Computed values

r2SCAN gives O-deficient site (V_O) with added H close to the a-HfO2/a-SiO2 interface (within non-crystalline SiO2, 5.5 Å from interface no. 1) (remark: one site in one model; the passivant doesn't stay bonded at the defect; its depth differs with its charge; not checked against measurements) an E_b (positive if bound) vs. interstitial H 4.0 Å into amorphous SiO2, E_F at the conduction band minimum of amorphous HfO2 of 0.07 eV.